| Crystal | Symmetry | Functional | Result | observed |
|---|---|---|---|---|
| Co2O(PO4) | C2/c | r²SCAN+U | mass per unit volume 4.39 g/cm³; energy above the convex hull of competing phases 14 meV per atom | - |
| SnLi4S4 | P-421c | DFT-PBEsol | mass per unit volume 2.76 g/cm³ | SnLi4S4 (orthorhombic, Pnma): density 2.552 g/cm³ (X-ray density) |
| Be2Co3Hf | P6/mmm | DFT (r2SCAN) | mass per unit volume 9.19 g/cm³; energy above the convex hull of competing phases 51 meV per atom; E_coh 4.93 eV per atom; density of states at the Fermi level 0.91 per eV per atom | - |
| TiSmSi | P4/nmm | DFT-PBE | mass per unit volume 5.84 g/cm³; energy above the convex hull of competing phases 19 meV per atom | - |
| OsRuLi4O7 | P1 | DFT (r2SCAN) | mass per unit volume 5.53 g/cm³; E_coh 4.79 eV per atom | - |
| Lu2RhZn | Fm-3m | DFT-PBE | mass per unit volume 10.74 g/cm³; energy above the convex hull of competing phases 23 meV per atom; E_coh 4.41 eV per atom; density of states at the Fermi level 0.62 per eV per atom | - |
| Hf2BiLiS6 | C2/m | r²SCAN+rVV10 | mass per unit volume 5.74 g/cm³; energy above the convex hull of competing phases 28 meV per atom; E_coh 5.02 eV per atom | - |
| BeNi2Ta | Fm-3m | r²SCAN+rVV10 | mass per unit volume 10.81 g/cm³; energy above the convex hull of competing phases 157 meV per atom; E_coh 5.73 eV per atom; density of states at the Fermi level 0.82 per eV per atom | - |
| GaZnAsTe | Pmn21 | r²SCAN+rVV10 | mass per unit volume 5.57 g/cm³; E_coh 3.02 eV per atom | - |
| ReU2C2 | I4/mmm | DFT (r2SCAN) | mass per unit volume 15.19 g/cm³; E_coh 6.92 eV per atom; density of states at the Fermi level 1.07 per eV per atom | - |
| PtNb | Pnma | DFT (r2SCAN) | mass per unit volume 13.71 g/cm³; energy above the convex hull of competing phases 170 meV per atom; E_coh 6.60 eV per atom; density of states at the Fermi level 0.82 per eV per atom | - |
| Al2O2ClF | P-1 | r²SCAN+rVV10 | mass per unit volume 2.86 g/cm³; energy above the convex hull of competing phases 34 meV per atom; E_coh 5.68 eV per atom | - |
| LiFe2RuO6 | R3 | r²SCAN+rVV10 | mass per unit volume 5.26 g/cm³; energy above the convex hull of competing phases 19 meV per atom; E_coh 5.13 eV per atom | - |
| CdTlBr3 | Pnma | r²SCAN+rVV10 | mass per unit volume 6.28 g/cm³; energy above the convex hull of competing phases -16 meV per atom; E_coh 2.66 eV per atom | - |
| H6Si5O7 | C2 | DFT-PBE | mass per unit volume 1.33 g/cm³; energy above the convex hull of competing phases 26 meV per atom; E_coh 4.84 eV per atom | - |
| TlFe2F7 | Pmc21 | r²SCAN+U | mass per unit volume 5.23 g/cm³; energy above the convex hull of competing phases 0 meV per atom | - |
| TbLiO2 | P1 | DFT (r2SCAN) | mass per unit volume 6.25 g/cm³ | - |
| double perovskite EuBa2SbO6 | - | DFT (r2SCAN) | mass per unit volume 6.93 g/cm³; energy above the convex hull of competing phases -96 meV per atom; E_coh 5.33 eV per atom | density 6.996 g/cm³ |
| VTi3C2N2 | R-3m | DFT (r2SCAN) | mass per unit volume 5.40 g/cm³; energy above the convex hull of competing phases 20 meV per atom; E_coh 6.81 eV per atom; density of states at the Fermi level 0.41 per eV per atom | - |
| AgYCdTe3 | R3m | r²SCAN+rVV10 | mass per unit volume 5.91 g/cm³; energy above the convex hull of competing phases 30 meV per atom; E_coh 3.59 eV per atom | - |
| CoP | Pnma | DFT-PBE | mass per unit volume 6.51 g/cm³; energy above the convex hull of competing phases -26 meV per atom; E_coh 4.85 eV per atom; density of states at the Fermi level 0.54 per eV per atom | density 6.24 g/cm³ (MnP type) |
| FeSi-type ReSi | - | DFT (r2SCAN) | mass per unit volume 13.13 g/cm³; E_coh 6.40 eV per atom; density of states at the Fermi level 0.62 per eV per atom | density 13.07 g/cm³ (FeSi type) |
| NiYLaO4 | Cmc21 | r²SCAN+U | mass per unit volume 6.40 g/cm³; energy above the convex hull of competing phases 91 meV per atom | - |
| rock-salt LuS | Fm-3m | DFT (r2SCAN) | mass per unit volume 8.92 g/cm³; energy above the convex hull of competing phases -102 meV per atom; E_coh 5.71 eV per atom; density of states at the Fermi level 0.41 per eV per atom | - |
| Re3CrB2 | Cmcm | DFT (r2SCAN) | mass per unit volume 15.89 g/cm³; energy above the convex hull of competing phases 33 meV per atom; E_coh 6.67 eV per atom; density of states at the Fermi level 0.55 per eV per atom | - |
| AlPdSc | P-62m | DFT (r2SCAN) | mass per unit volume 5.63 g/cm³; energy above the convex hull of competing phases 18 meV per atom; E_coh 4.78 eV per atom; density of states at the Fermi level 0.75 per eV per atom | - |
| Bi2CdBa2 | Ibam | DFT-PBEsol | mass per unit volume 6.95 g/cm³; density of states at the Fermi level 0.02 per eV per atom | - |
| AuCs2O2I | Cmcm | DFT (r2SCAN) | mass per unit volume 4.46 g/cm³; energy above the convex hull of competing phases 84 meV per atom; E_coh 3.06 eV per atom | - |
| CoRbO2 | P21/c | r²SCAN+U+rVV10 | mass per unit volume 4.28 g/cm³; energy above the convex hull of competing phases 19 meV per atom | CoRbO2 (orthorhombic, Pbca): density 4.46 g/cm³ (powder, directly measured, not X-ray density) |
| As8S9Cl2 | P1 | r²SCAN+D4 | mass per unit volume 3.05 g/cm³; energy above the convex hull of competing phases 115 meV per atom | - |
| Mo5Ti5Ge2B4 | I4 | DFT (r2SCAN) | mass per unit volume 7.26 g/cm³; energy above the convex hull of competing phases 29 meV per atom; E_coh 5.89 eV per atom; density of states at the Fermi level 0.46 per eV per atom | - |
| InAlB2O6 | R-3 | DFT (r2SCAN) | mass per unit volume 4.72 g/cm³; energy above the convex hull of competing phases -8 meV per atom; E_coh 6.17 eV per atom | - |